{"compound": "aqueous cleavage of the Hf-O bond of Hf(OH)3-OTi(OH)3 (a cluster model of doped or mixed HfO2) by F⁻", "system": "3 further explicit waters, etchant at 1 mol/L, a path on which the metal first binds the new group", "method": "ωB97M-V/SMD//B3LYP-D4", "remark": "this method missed its lab check; includes the metal's uptake of water; the metal may hold too few waters; forms with a further bridge, which can be much lower, were left out", "G(product complex) − G(separated reactants) at 25 °C [kJ/mol]": -44.0}
{"compound": "α-cristobalite SiO2(101) with 4.9 single silanols per nm²", "system": "band of the twist of CH2 bonded to two C (one mode per cell) at the reacting site after the step O-H* + Si(nPr)Cl3 → O-Si(nPr)Cl2* + HCl, 1.6 nm² cell", "method": "rev-vdW-DF2", "remark": "such values missed their lab check in r2SCAN+rVV10; the product may have lower forms", "ν̃_harm [cm^-1]": 1294}
{"compound": "the aqueous cleavage of the Ti-N bond of TiF3-NH2 (a cluster model of the oxidised surface of a nitride of Ti) by F⁻", "system": "3 further explicit waters, etchant at 1 mol/L, a path on which the metal first binds the new group", "method": "ωB97M-V/C-PCM//B3LYP-D4", "remark": "this method missed its lab check; the metal has fewer neighbors than in many solids, so may react far more easily than its film; the metal may hold too few waters; ωB97M-V's barriers on metals are below measured ones", "ΔG‡ at 25 °C (maximum rise in G from the reactants or any prior minimum) [kJ/mol]": 38.5, "log₁₀(k_TST/s⁻¹) per bond (25 °C, [etchant] = 1 M)": 6.1}
{"compound": "short-circuited Ir(110)/Pca2_1-Hf0.5Zr0.5O2(001)/Ir(110) heterostructure", "system": "8 cation planes thick, ordered alloy, fcc Ir strained to fit the film, abrupt single-domain model, polarization counted from cubic fluorite, polarized from bottom to top, with one O vacancy in the outermost layer at the top interface, one per 79 Å², neutral cell, planes counted from the interface that the polarization points away from", "method": "r²SCAN+rVV10", "remark": "not checked against measurements", "avg. cation Bader charge, cation plane no. 1 [e]": 2.60, "avg. cation Bader charge, cation plane no. 2 [e]": 2.67, "avg. cation Bader charge, cation plane no. 3 [e]": 2.67, "avg. cation Bader charge, cation plane no. 4 [e]": 2.67, "avg. cation Bader charge, cation plane no. 5 [e]": 2.67, "avg. cation Bader charge, cation plane no. 6 [e]": 2.67}
{"compound": "amorphous In-Ga-Zn oxide (In:Ga:Zn = 5:1:6)", "system": "hydroxyl's O at interstitial H (charge -1; with two electrons trapped on metals)", "method": "LAK on r²SCAN geometries", "remark": "such values missed their lab check; a learned potential made the glass; most sites may ionize in a larger cell; some sites aren't minima in HSE06; most sites include a lasting rearrangement of the glass; most sites are probably less stable than at charge +1", "site-averaged magnitude of C_Q for ¹⁷O coordinated to 1 In and 2 Zn (4 sites) [MHz]": 5.26}
{"compound": "gas-phase dissociation Bi(OtBu)3 → Bi(OtBu)2 + OtBu", "method": "r²SCAN-D4//ωB97X-D3(BJ)", "remark": "not checked against measurements", "D_0 [eV]": 2.70}
{"compound": "wurtzite GaN with Sc on 8.33% of the cation sites", "system": "(0001) film at -1% biaxial strain, one quasi-random Ga44Sc4N48 cell", "method": "r2SCAN meta-GGA", "remark": "not checked against measurements", "stiffened longitudinal acoustic velocity along c [km s⁻¹]": 7.99}
{"compound": "Σ3 (110)/(114)[1-10] asymmetric tilt grain boundary in fluorite NiSi2", "method": "DFT (PBEsol)", "remark": "not checked against measurements", "interfacial energy of the grain boundary [J/m²]": 0.841}
{"compound": "acid-base equilibrium Ag(C6H5N3)(H2O)3⁺ = Ag(C6H4N3)(H2O)⁰ + 2 H2O + H⁺ in aqueous medium", "system": "ligand, in any protonation state: benzotriazole", "method": "PBE0-D3(BJ)/SMD//B3LYP-D4 with no outer waters and a literature proton hydration energy", "remark": "the same calculation in ωB97M-V/SMD missed its lab check; the method's mean absolute error on like measurements is 4.1 log units; a structure keeps a stray imaginary mode", "pKa value at 25 °C": 1.9}
{"compound": "alpha-Al2O3", "space_group": "R-3c, #167", "system": "H in an interstitial position complexed with an Al vacancy, charge -1, spin 1/2, about C1 symmetry, nucleus: Al with 6 O at 1.84 to 1.99 Å, 1.87 Å from the atom with the most spin", "method": "r²SCAN on HSE06 geometries", "²⁷Al quadrupolar coupling constant [MHz]": -1.72, "spin density integrated over the atom's Voronoi cell [electrons]": -0.005}
{"compound": "bare Mo(110)", "system": "N atom (bonded to 3 C, and to Mo of the surface) of intact adsorbed NEt3, coverage 0.89 per nm²", "method": "r²SCAN ΔSCF on r²SCAN+rVV10 geometries", "remark": "not checked against measurements", "core-level N 1s binding-energy shift (relative to N bonded to 3 C in gaseous NEt3, after adding the adsorbate-free surface's work function) [eV]": 0.59, "initial-state part of the N 1s shift (relative to N bonded to 3 C in gaseous NEt3, after adding the adsorbate-free surface's work function) [eV]": 3.00, "final-state (screening) part of the N 1s shift (relative to N bonded to 3 C in gaseous NEt3, after adding the adsorbate-free surface's work function) [eV]": -2.41}
{"compound": "gaseous Sb(OH)3⁻", "system": "doublet, anion of: trihydroxoantimony", "method": "ωB97X-D3(BJ)", "Sb partial atomic charge (Hirshfeld) [e]": 0.11, "min. Hirshfeld charge, single OH ligand [e]": -0.42, "max q_Hirshfeld(OH ligand) [e]": -0.30, "unpaired spin population on antimony from Hirshfeld analysis": 0.81, "minimum hydroxo ligand spin population (Hirshfeld)": 0.06, "highest Hirshfeld fragment spin population among the hydroxido ligands": 0.07}